I-42d CuAlSe2(110)/Pm-3m PbTiO3(110) interface by r2SCAN+rVV10 with HSE06 band edges → hole barrier from the film into the substrate 1.71 eV, electron barrier from the substrate into the film 1.32 eV